## Ni$_2$KTeSe [#63]
LDA results
remark: doubtful: it includes the strain energy of another functional's geometry
formation energy referenced to the I4/mmm phases of KNi$_2$Te$_2$ and KNi$_2$Se$_2$: -0.676 meV/atom

## K2Ni4TeSe3 [Amm2]
HSE06 results
remark: doubtful: the reference from which the result counts may be unsound
formation energy referenced to the I4/mmm phases of KNi$_2$Te$_2$ and KNi$_2$Se$_2$: -36.01 meV/atom